A substitutional fluorine impurity at the oxygen site (FO) (next to 4 Mg and 2 Zn) in ordered Mg₀.₈Zn₀.₂O in C2/m, #12 (F doping level: 20%) was studied in DFT (PBEsol), where its lattice parameter a equals 10.19 Å, its b lattice parameter equals 2.977 Å, its c equals 7.836 Å, its ⟨dNN⟩ (dopant site, 6-fold coordination) equals 2.338 Å and its relative variation of the volume per atom equals 8.410 %.